Calculations on orthorhombic Ag3Sn(001) on top of tetragonal NbO2(100) with r2SCAN+rVV10 yield a minimum atom–atom distance between film and substrate of 2.19 angstrom and an interface dipole potential step ΔV of 0.626 eV.
Calculations on rhombohedral NaNO3(0001) on top of rhombohedral GaF3(0001) with r2SCAN+rVV10 yield a minimum atom–atom distance between film and substrate of 2.02 angstrom.
With r2SCAN+rVV10, we obtain for pyrite-type PdAs2(110) on top of NaCl-type NaH(100) a minimum atom–atom distance between film and substrate of 1.68 angstrom and an interface dipole potential step ΔV of 1.69 eV.
With r2SCAN+rVV10, we obtain for cubic Ir(100) on top of hexagonal GaN(11-20) a minimum atom–atom distance between film and substrate of 2.12 angstrom and an interface dipole potential step ΔV of 0.837 eV.
With r2SCAN+rVV10, we obtain for P63/mmc Ru(0001) on R-3m Sb2Te2Se(0001) a minimum atom–atom distance between film and substrate of 2.58 angstrom and an interface dipole potential step ΔV of 0.826 eV.
With r2SCAN+rVV10, we obtain for hexagonal C(0001) on top of scheelite-type CaZnF4(101) a minimum atom–atom distance between film and substrate of 2.73 angstrom and an interface dipole potential step ΔV of -0.246 eV.
Calculations on fluorite-type DyH2(111) on top of tetragonal CaHCl(001) with r2SCAN+rVV10 yield a minimum atom–atom distance between film and substrate of 2.81 angstrom and an interface dipole potential step ΔV of 0.344 eV.
Calculations on cubic C(111) on top of trigonal CaCd2P2(0001) with r2SCAN+rVV10 yield a minimum atom–atom distance between film and substrate of 2.01 angstrom.